* intermetallic ZrCu4Al2 (I4/mmm, #139): r2SCAN density 6.84 g/cc, energy relative to competing phases 37 meV per atom, cohesive energy 4.38 eV/atom, total density of states (TDOS) at E_F 0.26 per eV per atom
* GeNa2O4Zn (Pc, #7): r2SCAN+rVV10 density 3.94 g/cc, energy relative to competing phases -18 meV per atom, cohesive energy 4.34 eV/atom
* Y3Ru2Hg (P4/mmm): r2SCAN+rVV10 density 8.73 g/cc, energy relative to competing phases -3 meV per atom, cohesive energy 4.98 eV/atom, total density of states (TDOS) at E_F 0.57 per eV per atom
* intermetallic Nd4Mg3Co2 (P2/m, #10): r2SCAN density 5.45 g/cc, energy relative to competing phases 35 meV per atom, total density of states (TDOS) at E_F 0.82 per eV per atom
* OSiY3 (Pnma, #62): r2SCAN density 4.96 g/cc, energy relative to competing phases 76 meV per atom, cohesive energy 5.61 eV/atom, total density of states (TDOS) at E_F 0.29 per eV per atom
* GeNd4Te3 (I4/mmm, #139): r2SCAN density 6.82 g/cc, energy relative to competing phases 30 meV per atom, total density of states (TDOS) at E_F 0.38 per eV per atom
* Ba2In2Sb3 (C2/m): r2SCAN density 5.67 g/cc, energy relative to competing phases 43 meV per atom, cohesive energy 3.17 eV/atom, total density of states (TDOS) at E_F 0.18 per eV per atom
* intermetallic ZnSnBi2 (I-42d, #122): r2SCAN+rVV10 density 7.34 g/cc, energy relative to competing phases 76 meV per atom, cohesive energy 2.48 eV/atom, total density of states (TDOS) at E_F 0.05 per eV per atom
* Ge2Te3 (P-31m, #162): r2SCAN+rVV10 density 5.95 g/cc, energy relative to competing phases 19 meV per atom, cohesive energy 3.16 eV/atom, total density of states (TDOS) at E_F 0.39 per eV per atom
* triclinic FeVO4 (P-1): r2SCAN+U density 3.64 g/cc, energy relative to competing phases 0 meV per atom; vs measured: density 3650 kg/m³
* Ta5GeSi2 (I4/mcm): r2SCAN density 13.41 g/cc, energy relative to competing phases -21 meV per atom, cohesive energy 7.23 eV/atom, total density of states (TDOS) at E_F 0.35 per eV per atom
* Au2InGa2 (P63/mmc): r2SCAN density 10.68 g/cc, energy relative to competing phases -18 meV per atom, cohesive energy 3.25 eV/atom, total density of states (TDOS) at E_F 0.32 per eV per atom
* KMg2FeAlSi3O12 (P1): r2SCAN density 3.06 g/cc, energy relative to competing phases 17 meV per atom, cohesive energy 5.81 eV/atom
* As3Be2PSi2 (C2, #5): r2SCAN+rVV10 density 3.76 g/cc, energy relative to competing phases 3 meV per atom, cohesive energy 4.10 eV/atom
* intermetallic CaCuIn2 (Cmcm, #63): r2SCAN density 6.26 g/cc, energy relative to competing phases 39 meV per atom, cohesive energy 3.10 eV/atom, total density of states (TDOS) at E_F 0.28 per eV per atom
* Nb2O13Te4 (Pc, #7): r2SCAN density 5.27 g/cc
* Ca2N (calcium nitride) (R-3m, #166): vdW-DF-cx density 2.24 g/cc, energy relative to competing phases -77 meV per atom, total density of states (TDOS) at E_F 0.30 per eV per atom
* PtP3 (platinum phosphide) (Im-3, #204): r2SCAN density 7.08 g/cc, energy relative to competing phases 154 meV per atom, cohesive energy 4.40 eV/atom, total density of states (TDOS) at E_F 0.46 per eV per atom
* Sc2CoZn (Fm-3m): r2SCAN density 5.19 g/cc, energy relative to competing phases 48 meV per atom, cohesive energy 3.89 eV/atom, total density of states (TDOS) at E_F 0.53 per eV per atom
* AlCl5I2 (Pmn21, #31): r2SCAN+rVV10 density 2.77 g/cc, energy relative to competing phases 121 meV per atom, cohesive energy 2.58 eV/atom
* As16S17 (P1, #1): r2SCAN+rVV10 density 3.38 g/cc, energy relative to competing phases 27 meV per atom, cohesive energy 3.21 eV/atom
* O3SiZr (R-3, #148): r2SCAN+U+rVV10 density 4.59 g/cc, energy relative to competing phases 443 meV per atom
* double perovskite Ca2FeO6Os (P21/c, #14): r2SCAN density 6.18 g/cc, energy relative to competing phases -38 meV per atom, cohesive energy 5.64 eV/atom
* CsLiZnTe2 (I-4m2): r2SCAN+rVV10 density 4.98 g/cc, energy relative to competing phases -39 meV per atom, cohesive energy 2.87 eV/atom